| Crystal | Case | Theory | Remark | Result |
|---|---|---|---|---|
| H2* + Br* → HBr* + H* over Mo(110) at an Br precoverage of 3.6 per nm² | surface cell area 1.12 nm² | RPBE//rev-vdW-DF2 | no saddle was found on the path | maximum energy along the proposed reaction path, relative to the separately adsorbed reactants 1.85 eV; peak energy of the proposed pathway relative to the adsorbed products at infinite separation 0.53 eV |
| gas-phase reaction TiH(NMe2)3 → TiH(NMe2)2 + NMe2 | - | a collision-limit estimate on r²SCAN-D4//PBE0-D3(BJ) | not checked against measurements | log10 of the upper limit to the high-pressure-limit rate constant (s⁻¹) at 200 °C -16.8; log10 of the upper limit to the high-pressure-limit rate constant (s⁻¹) at 300 °C -10.4; log10 of the upper limit to the high-pressure-limit rate constant (s⁻¹) at 400 °C -5.9 |
| amorphous HfO2 with 6.7 OH/nm² | reaction [C2H3O2]* + Ru(tmm)(CO)3 → [C2H3O2]Ru(tmm)(CO)2* + CO (Ru(tmm)(CO)3 = tricarbonyl(trimethylenemethane)ruthenium) at a full inhibitor layer of acetic acid (bound by AcOH + OH* → C2H3O2* + H2O; 6.7 per nm²), 1.19 nm² slab cell, gas phase at 10 Pa | transition-state theory on r²SCAN+rVV10 | not checked against measurements; an unconfirmed saddle; one patch of a glass that a learned potential made; with estimated vibrations | Arrhenius activation energy at 250 °C, relative to the adsorbed state 1.91 eV; log₁₀ of the Arrhenius prefactor for the surface reaction starting from the adsorbed state, in s⁻¹, at 250 °C 13.2; log10 k_fwd (k_fwd in s⁻¹, adsorbed reactant) at 250 °C -5.2; decadic logarithm of the reverse reaction rate constant, k in s⁻¹, at 250 °C 5.9; log10 of the fraction of impinging molecules that react at 250 °C -17.6 |
| rhombohedral MoS2 | Al_i | r²SCAN+rVV10 with HSE06 band edges | a charge may not be stable; a lower state may be missing | most positive stable charge state 3 e |
| isolated neutral S–Br diatomic system | energies in the center-of-mass system, collision at zero impact parameter, lowest state found | scalar-relativistic r²SCAN | not checked against measurements | r_min at 1000 eV 0.519 Å; r_min at 3000 eV 0.343 Å |
| wurtzite AlN doped with 8.33% In on the cation sites | (0001) thin film under -2% biaxial strain, one quasirandom Al44In4N48 supercell | LDA | not checked against measurements | longitudinal acoustic velocity along c (open circuit) 10.57 km/s |
| isolated neutral C–Rb diatomic system | lowest state found, E(AB) − E(A) − E(B) | scalar-relativistic Hartree-Fock | not checked against measurements | interaction potential at an internuclear distance of 0.9 Å 75.84 eV; interaction potential at an internuclear distance of 1 Å 47.99 eV; interaction potential at an internuclear distance of 1.1 Å 30.87 eV; interaction potential at an internuclear distance of 1.2 Å 20.41 eV; interaction potential at an internuclear distance of 1.3 Å 14.00 eV; interaction potential at an internuclear distance of 1.4 Å 10.00 eV |
| reaction MoCl* → Mo* + Cl* on Si-terminated tetragonal MoSi2(112) precovered with 7.3 Si per nm² | surface cell area 1.24 nm² | harmonic transition-state theory on optB88-vdW//rev-vdW-DF2 | the same calculation in rev-vdW-DF2 missed its lab check on clean surfaces' barriers; the surface itself rearranges; the layer rearranges into a higher form than its reference, and a lower one may exist; the saddle has no imaginary mode on a rigid slab; the search may have missed a lower arrangement of the layer | log10(k_1/s⁻¹), forward step, T = 200 °C 8.7; log10(k_1/s⁻¹), forward step, T = 300 °C 9.3; log10(k_1/s⁻¹), forward step, T = 400 °C 9.8 |
| amorphous In-Ga-Zn-O (In:Ga:Zn = 10:1:1) | Zn atom (bonded to 5 O; 3.30 Å from the defect) at interstitial H (charge -1; as H on metal; nearest metals In at 1.9 Å, In at 2.0 Å, Ga at 2.8 Å, Ga at 3.0 Å and In at 3.1 Å) | LAK on r²SCAN geometries | such values missed their lab check; a learned potential made the glass; usually not the lowest form at this charge | electric quadrupole interaction constant C_Q(⁶⁷Zn) -21.3 MHz |
| rhodium cluster (n = 4) on a bare RuAl(110) substrate | putative global minimum, unreacted with the surface | GGA-PBEsol | the same calculation in r2SCAN+rVV10 missed its lab check; a larger cell may hold a lower, longer shape | E_b = [n E_adatom/slab − E_cluster/slab − (n − 1) E_slab]/n 0.30 eV; single-atom removal energy, referenced to an isolated adatom on the surface 0.11 eV; E_form per atom (vs. bulk metal) 0.66 eV; average binding energy per atom of the supported cluster, free-atom reference (positive = bound) 6.01 eV; fragmentation energy into adsorbed clusters of 2 and 2 atoms 0.50 eV |
| anatase TiO2 | Sc_Ti | r²SCAN | - | r_min(Sc–O), charge state q = +3 1.93 Å; Sc displacement from the ideal lattice site, charge state +3 0.14 Å |
| an isolated pair of neutral N and Ga atoms | lowest electronic state found, classical scattering by the repulsive part of the potential, by centre-of-mass energy | scalar-relativistic PBE0 | not checked against measurements | transport cross section at 100 eV 2.19 Å²; transport cross section at 300 eV 1.23 Å²; transport cross section at 1000 eV 0.590 Å²; transport cross section at 3000 eV 0.258 Å² |
| amorphous In-Ga-Zn-O (In:Ga:Zn = 1:1:4) | In atom (bonded to 5 O; to 6 O without the defect; 2.55 Å from the defect) at an O vacancy holding two H (charge 0; as two H on metals; the missing O was bonded to 1 In and 3 Zn; nearest metals Zn at 1.9 Å, Zn at 2.1 Å, Zn at 2.3 Å, In at 2.6 Å and Zn at 3.1 Å) | HSE06 on r²SCAN geometries | such values missed their lab check, which had only other elements; a learned potential made the glass | QCC C_Q for In-115 145 MHz |
| random fcc Au0.75Pd0.25 solid solution | - | r²SCAN | - | mean Bader charge per Au atom -0.02 e; mean Bader charge per Pd atom 0.07 e |
| gas-phase dissociative electron attachment e⁻ + acac → CH3CCHC(O)CH3⁻ + O | parent molecule: the neutral radical of the acetylacetonato ligand | CCSD(T)//ωB97X-D3(BJ) | not checked against measurements | thermochemical threshold at 0 K 3.91 eV |
| polar orthorhombic (Pca21) ZrO2 with N on 3.12% of the anion sites and compensating vacancies on 1.56% of the O sites | -2% biaxially strained single-domain (111) film, Zr32O61N2 cell, axes 1 and 3 along the long axis and the fluorite-referenced polarization, respectively | r²SCAN | not checked against measurements | e33 -1.43 C/m2; e31 -0.99 C/m2; e32 -1.71 C/m2; e15 -0.11 C/m2; e24 0.76 C/m2 |